Computed values

Hf4SnS9Se (P3m1), P = 6 GPa by r²SCAN+D3(BJ) → theoretical E_g (direct) 1.666 eV
calcium strontium orthosilicate (SrCaSiO4) (Cmcm) by HSE06 hybrid DFT → theoretical E_g (direct) 5.957 eV